Calculated properties

| compound | system | theory | remark | ¹⁷O quadrupole coupling constant (C_Q) [MHz] | asymmetry parameter of the nuclear quadrupole interaction |
|---|---|---|---|---|---|
| amorphous InGaZnO4 of low density (5.53 g/cm³) | O atom (neighbours Ga at 1.80 Å (which has 3 O), Zn at 2.20 Å (5 O), In at 2.22 Å (5 O), In at 2.40 Å (6 O); 2.51 Å from the defect) at an O vacancy (charge +2; the missing O was bonded to 2 In, 1 Ga and 1 Zn; nearest metals Ga at 2.2 Å, In at 2.3 Å, In at 2.6 Å, Zn at 3.7 Å and Zn at 3.7 Å) | HSE06 on r2SCAN geometries | such values missed their lab check; a learned potential made the glass; includes a lasting rearrangement of the glass | 5.67 | 0.27 |